First-principles data

| Crystal | Case | Theory | Remark | Result |
|---|---|---|---|---|
| CHOH* → HCO* + H* on Rh(111) | - | rev-vdW-DF2 | this method missed its lab check | E<sub>a</sub> from the adsorbed reactant 0.54 eV |
| Mo interstitial in a-Zn<sub>2</sub>SiO<sub>4</sub> | q = +3, E<sub>F</sub> = E<sub>g</sub>/2 above the VBM, average of the lowest-energy sites of all cells | DD-PBE0 on r2SCAN geometries | not checked against measurements; a learned potential made the glass | E<sub>sol</sub> vs. isolated Mo atom -6.65 eV |
| clean C54-TiSi<sub>2</sub>(001) | C atom (in CH3; bonded to 3 H, and to Si of the surface) of reacted InMe3 (split into C2H6In (on Si and Ti) and CH3 (on Si)), at a coverage of 0.64/nm² | r2SCAN ΔSCF on r2SCAN+rVV10 geometries | not checked against measurements; the thin slab distorts; the surface is metastable, as it has a lower form; other products may be lower | C 1s core-level shift relative to C bonded to 3 H and In in gas-phase InMe3, with the work function of the adsorbate-free surface added -1.43 eV; initial-state part of the C 1s shift (relative to C bonded to 3 H and In in gaseous InMe3, after adding the adsorbate-free surface's work function) 0.86 eV; final-state (screening) part of the C 1s shift (relative to C bonded to 3 H and In in gaseous InMe3, after adding the adsorbate-free surface's work function) -2.29 eV |
| Sn(NMe2)4 adsorbed on bare NiSi(010), in the setting Pnma, whose b is the shortest axis | coverage 0.44 per nm², intact | rev-vdW-DF2 | the thin slab distorts; the surface is metastable, as it has a lower form; at best metastable, as a reacted form is lower in r2SCAN+rVV10 | shortest adsorbate–surface N–Ni distance 2.02 Å |
| a-InGaZnO<sub>4</sub> (cooling rate 3 K/ps) | Ga atom (bonded to 4 O; 3.53 Å from the defect) at interstitial H (charge -1; as H on metal; nearest metals Zn at 1.6 Å, Zn at 1.9 Å, In at 2.5 Å, Zn at 2.7 Å and In at 2.8 Å) | HSE06 on r2SCAN geometries | such values missed their lab check; a learned potential made the glass; usually not the lowest form at this charge; includes a lasting rearrangement of the glass | ⁷¹Ga quadrupolar coupling constant C_Q 14.2 MHz |
| periodic (001) heterostructure of alternating SrTiO<sub>3</sub> and BaZrO<sub>3</sub> perovskite layers | 2 and 2 cation planes in turn, stress-free, space group Pc, pseudocubic axes a ≤ b | r2SCAN+rVV10 | not checked against measurements; omits the quantum motion that keeps real SrTiO3 non-polar | mean Ti polar displacement along the a axis 0.161 Å; site-averaged Ti polar displacement δ<sub>b</sub> 0.161 Å; average polar shift of Ti in the c direction 0.044 Å |
| clean Si(111)-2×2 with adatoms | band of the antisymmetric B-H stretch of BH3 bonded to Si (2 modes per cell) at the reacting site after the step B2H6(g) → BH3* + BH3(g) (at an adatom and the nearest rest atom (bare Si and bare Si)), cell area 1.5 nm² | PBEsol | the product may have lower forms | avg. bond length (stretching bonds) 1.225 Å |
| an isolated pair of neutral Fe and Ge atoms | lowest electronic state found, classical scattering by the repulsive part of the potential, by centre-of-mass energy | scalar-relativistic PBE0 | not checked against measurements | momentum transfer cross-section σ<sub>mt</sub> at a collision energy of 100 eV 3.60 Å²; momentum transfer cross-section σ<sub>mt</sub> at a collision energy of 300 eV 2.25 Å²; momentum transfer cross-section σ<sub>mt</sub> at a collision energy of 1000 eV 1.17 Å²; momentum transfer cross-section σ<sub>mt</sub> at a collision energy of 3000 eV 0.594 Å² |